When neutral V_In in intermetallic Y2IrIn [P4/mmm, tetragonal] (32-atom supercell, elemental reference states) is calculated with r²SCAN+SOC (remark: doubtful: it includes the strain energy of another functional's geometry), the defect formation energy is 1.52 eV.
When neutral V_Te (site 2 of 4) in a sheet of rhenium ditelluride (ReTe2) (supercell of 36 atoms, under tellurium-rich conditions) is calculated with DFT (LDA) (remark: doubtful: it includes the strain energy of another functional's geometry), the defect formation energy is 3.28 eV.
When neutral V_Hf (site 2 of 3) in Zr2Hf3CN4 [R3m, rhombohedral] (30-atom supercell, elemental reference states) is calculated with MACE-MPA-0 (machine-learned potential), the defect formation energy is 4.52 eV.
We ran DFT (r2SCAN) on neutral V_Sr (next to 4 Ba, 6 Ca and 2 Sr) in intermetallic Ba3Sr3Ca8 [P-1, triclinic] (28-atom supercell, elemental reference states) and found that its defect formation energy is 0.85 eV.